DFT results

Pt2Mg2Ba(101) (space group I4/mmm, #139), Mg-terminated, with Pt beneath by r2SCAN -> E_vac − E_F 3.67 eV
InAuY2(100) (space group P4/mmm, #123), AuIn-terminated, with 2 Y beneath by r2SCAN -> E_vac − E_F 4.39 eV
MnNi2Al3 (space group P4/mmm), (103) surface, ending in MnNi2Al3 over MnNi2Al3 by r2SCAN -> E_vac − E_F 4.73 eV
CoMnLaSi2(103) (space group I-4m2, #119), terminated by half a plane of Mn, with Co beneath by r2SCAN -> E_vac − E_F 3.50 eV
ZrTbSb(001) (space group I4/mmm, #139), Tb-terminated, with Sb beneath by r2SCAN+rVV10 -> E_vac − E_F 2.55 eV
FeN (space group F-43m), (331) surface, ending in half a plane of N over half a plane of Fe and N by r2SCAN -> E_vac − E_F 5.02 eV
SnCaSrN(010) (space group Cmcm, #63), terminated by half a plane of Sr, with N beneath by r2SCAN -> E_vac − E_F 2.06 eV
LaMg5Ir2 (space group Immm), (011) surface, ending in half a plane of La over Mg by r2SCAN -> E_vac − E_F 3.02 eV
cubic Laves phase Mn2U(100), terminated by half a plane of U, with 2 Mn beneath by r2SCAN -> E_vac − E_F 3.48 eV
Pd5Ca(10-11) (space group P6/mmm, #191), Pd-terminated, with Pd and Pd beneath by r2SCAN -> E_vac − E_F 4.57 eV
Fe9Co7 (space group Pm-3m), (111) surface, ending in Fe (out of 4 Fe) over FeCo3 by r2SCAN -> E_vac − E_F 4.16 eV
Y3Zn9Al2 (space group Immm), (011) surface, ending in Zn over Zn and YZnAl by r2SCAN -> E_vac − E_F 4.16 eV
Be13Tm(111) (space group Fm-3c, #226), terminated by half a plane of Be, with Be beneath by r2SCAN -> E_vac − E_F 4.87 eV
ReAl6 (space group Cmcm), (001) surface, ending in Al over ReAl2 by r2SCAN -> E_vac − E_F 4.48 eV
Ag2AuSiS4 (space group I-42m), (001) surface, ending in half a plane of Ag over 2 S by r2SCAN -> E_vac − E_F 5.44 eV
Sn2Zn2Sr(11-2) (space group P2_1/m, #11), ZnSn-terminated, with Zn beneath by r2SCAN -> E_vac − E_F 3.96 eV